DFT results

Within rev-vdW-DF2, CCHCHO adsorbed on the Pt(111) surface is found to have a shortest bond from adsorbate C to surface Pt of 1.96 Å, a shortest bond from adsorbate O to surface Pt of 2.15 Å, a longest C-C bond length within the adsorbate of 1.45 Å, a longest C-H bond length within the adsorbate of 1.11 Å and a C-O bond length within the adsorbate of 1.25 Å. Within HSE06 hybrid DFT, Li on Ga's site next to N on O's site in beta-Ga2O3 (C2/m) (charge +1, spin 1, on the Ga site with 4 O at a mean 1.84 Å and the O site with 3 Ga at a mean 1.91 Å, about C1 symmetry, nucleus: Ga with 5 O at 1.92 to 2.04 Å and 1 N at 2.20 Å, 2.2 Å from the atom with the most spin) is found to have a net spin on the atom (in its Voronoi cell) of 0.035 electrons, a net s spin on the atom (in its PAW sphere) of 0.005 electrons, a net p spin on the atom (in its PAW sphere) of 0.014 electrons and a net d spin on the atom (in its PAW sphere) of 0.015 electrons. a-Si3N4 with mixed NH2/NH termination (restructured, HF uptake of 6.9 molecules nm⁻²) (1.16 nm² cell) was studied in HSE06//r2SCAN+rVV10 (remark: a rebuilt layer, which a real surface needn't reach; one patch of a glass that a learned potential made; the starting surface has a lower form), where its shift of the vacuum level from the unmodified surface (against the potential deep in the slab) equals 0.41 eV. The etch step (*Ge)2(*GeH)Ge(OH) + HBr(g) → (*Ge)2(*GeH)GeBr + H2O(g) (HBr replacing OH) on Ge(100)-(2×1), with one OH and one H on each dimer, and every OH on the same side of the row (at the Ge that starts bonded to O at 1.80, Ge at 2.44, Ge at 2.45 and Ge at 2.52 Å, whose 1.80 Å bond breaks, 1.28 nm² cell) was studied in r2SCAN+rVV10 (remark: the saddle covers only a later part of the step), where its zero-point correction to the transition-state energy (relative to the separated reactants) equals 0.16 eV. The complex formed by gallium-site aluminum and a vacancy on the gallium sublattice (Al_Ga–V_Ga) in InGaZnO4 (P2/m, No. 10) (Ga and Zn ordered in rows, charge -3, C1 symmetry, local vibrational mode: the highest of 2 found about its light atoms, mainly a stretch of O-Al) was studied in r2SCAN meta-GGA, where its share of the mode's kinetic energy (on an O 1.75 Å from the defect's Al) equals 0.66 and its share of the mode's kinetic energy (on the defect's Al) equals 0.28. Within rev-vdW-DF2, the band of the rock of CH3 bonded to Si (the highest in wavenumber of 3 such; 3 modes per cell) at the reacting site before the step O-SiMe3* + MgCp2 → O-Mg(C5H5)* + Si(C5H5)Me3 (earlier: SiMe3(NMe2) binds at O-H and loses NMe2 as HNMe2) on OH-terminated α-cristobalite SiO2(101) with 4.9 single Si-OH groups per nm² (1.6 nm² cell) (remark: not checked against measurements) is found to have an infrared intensity (per cell, field normal to the surface) of 37 km/mol. An In atom (bonded to 2 C, and to O of the surface) of intact adsorbed InMe3 on bare amorphous Al2O3 (coverage 0.90 per nm²) was studied in PBEsol ΔSCF on r2SCAN+rVV10 geometries (remark: its lab check passed, but had no case like this; one small patch, and a learned potential made the glass; partly dissociated, with a bond stretched by over 18%; its calibration, in a metal, may not carry over; at best metastable, as a reacted form is lower), where its core-level In 3d5/2 binding energy (from the vacuum level of the adsorbate-free surface, calibrated to one measured line) equals 450.84 eV. Within r2SCAN+rVV10, initially bare rutile SnO2(110), after replacing 2.3 O per nm² by S (1.29 nm² cell) (remark: sensitive to the slab's thickness) is found to have a mean Bader charge (added S bonded to 2 Sn) of -0.86 e and a mean S-Sn bond length (added S bonded to 2 Sn) of 2.397 Å.